Computed values

At the hybrid DFT (HSE06) level, a H_N center in Al7BN8 (Cm) (ordered alloy, 2a site coordinated by 1 B and 3 Al at an average distance of 1.83 Å) shows a minimum H–Al interatomic distance in charge state +2 of 1.92 Å, a H dopant offset from the lattice site at q = +2 of 0.50 Å, a minimum H–B interatomic distance in charge state 0 of 1.20 Å, a H dopant offset from the lattice site at q = 0 of 0.73 Å, a minimum H–B interatomic distance in charge state -1 of 1.21 Å and a H dopant offset from the lattice site at q = -1 of 0.74 Å.